First-principles data

Crystal & Case & Theory & sum of C atomic spin populations [electrons] & sum of Mn atomic spin populations [electrons] & sum of Si atomic spin populations [electrons] \\
\hline
3C-SiC & Mn at the Si position (MnSi), 3C structure, spin-2 center with net charge -1 and roughly Cs symmetry & DD-PBE0 on HSE06 geometries & 0.05 & 3.63 & 0.32 \\